DFT results

Task: estimate the r2SCAN+rVV10 result for Tl2CuGeCl5 in Cmc21.
Answer: formation energy -0.99 eV/atom

Q: What does r2SCAN+rVV10 give for triclinic BrF₂ in P1, triclinic?
A: The formation energy is -0.79 eV/atom.